Calculated properties

[DFT (PBEsol)] MgV4AlC2 in P-6m2: DOS within ~0.2 eV of E_F = 0.581 states/eV per atom, polycrystalline shear modulus in the Voigt-Reuss-Hill approximation = 108.1 GPa, E_VRH = 260.8 GPa, elastic tensor component C11 = 314.2 GPa, elastic tensor component C12 = 62.55 GPa, elastic tensor component C13 = 78.30 GPa
[PET-OMAD-S (machine-learned potential)] ZrZn2Ga in I4/mmm: compression modulus = 93 GPa